Computed values

At the transition-state theory with Eckart tunneling on r2SCAN-D4//ωB97X-D3(BJ) level, the gas-phase reaction Mo(MeCp)(CO)(NO) + SiH3NHSiH3 → MoH(N(SiH3)2)(MeCp)(CO)(NO) (second reactant: a molecular model of an imide bridge; surface modeled: silicon nitride) (remark: not checked against measurements; overstated, as the saddle lies below the reactants; the pair may be trapped as a complex) shows a log10 k at 100 °C (high-pressure limit, k in cm³ molecule⁻¹ s⁻¹) of -10.7, a log10 k at 200 °C (high-pressure limit, k in cm³ molecule⁻¹ s⁻¹) of -11.8, a log10 k at 300 °C (high-pressure limit, k in cm³ molecule⁻¹ s⁻¹) of -12.5 and a log10 k at 400 °C (high-pressure limit, k in cm³ molecule⁻¹ s⁻¹) of -12.9. At the transition-state theory with Eckart tunneling on r2SCAN-D4//ωB97X-D3(BJ) level, the gas-phase ligand exchange Al(CH3)2Cl + Si(CH3)3(N(CH3)2) → Al(N(CH3)2)(CH3)2 + SiCl(CH3)3 (remark: not checked against measurements) shows a log10 k at 100 °C (high-pressure limit, k in cm³ molecule⁻¹ s⁻¹) of -22.1, a log10 k at 200 °C (high-pressure limit, k in cm³ molecule⁻¹ s⁻¹) of -21.0, a log10 k at 300 °C (high-pressure limit, k in cm³ molecule⁻¹ s⁻¹) of -20.2 and a log10 k at 400 °C (high-pressure limit, k in cm³ molecule⁻¹ s⁻¹) of -19.7.